First-principles data

Within DFT-PBEsol, VNbC2 in Imma is found to have a computed band gap of 0.00 eV. ScAl2BN4 in Pm was studied in hybrid DFT (HSE06), where its computed band gap equals 4.45 eV. Within DFT (LDA), a nanosheet of W3S4Se2 (+2.4% in-plane biaxial strain) is found to have a computed band gap of 1.15 eV. Within DFT-PBEsol, ordered Cs0.5K0.5F in P4/mmm is found to have a computed band gap of 5.03 eV. Within DFT-PBEsol, beta′-AgZn (uniaxial [110] strain of +2.25%) is found to have a computed band gap of 0.00 eV. When unstrained AgZn (phase not stated) is measured, the band gap is 0 eV (metallic, no gap). Within HSE06@PBE, AuGaO3 in C2/c is found to have a computed band gap of 2.84 eV. Within B3LYP, Ba2SnTiO6 in Amm2 is found to have a computed band gap of 3.69 eV. LaYO3 in P3m1 ((11-20) plane strained biaxially by -1.2%) was studied in GW (G0W0 from PBE), where its computed band gap equals 5.44 eV. Within WC, ordered RuGe0.75Si0.25 in R3 ((0001) plane strained biaxially by -2.25%) (remark: doubtful: the gap is so narrow that the bands may be crossed or inverted) is found to have a computed band gap of 0.13 eV. Within GW (G0W0 from PBE), CO2 in P6222 (at 9 gigapascals) is found to have a computed band gap of 9.52 eV. Ge8S2Se5Te in Pm (uniaxial [100] strain of +1%) was studied in HSE06@PBE, where its computed band gap equals 1.12 eV. A sheet of SnSe2 (-1.5% biaxial strain in its plane) was studied in hybrid DFT (HSE06), where its computed band gap equals 1.41 eV. ScAlN2 in C2/m was studied in DFT-PBE, where its computed band gap equals 0.77 eV. antifluorite Na2Te (+2.4% axial strain along [111] at fixed cross-section) was studied in DFT-PBE, where its computed band gap equals 1.93 eV. Within r²SCAN0, ordered Mg0.5Zn0.5O in P3m1 (ordered P3m1 structure with 33% unlike-atom pairs) is found to have a computed band gap of 4.40 eV. Experimentally, Mg0.5Zn0.5O (alloy) has a band gap of 4.5 eV (film). Ta3VO10 in Pm (+1.5% biaxial strain in the (100) plane) was studied in AM05, where its computed band gap equals 1.41 eV.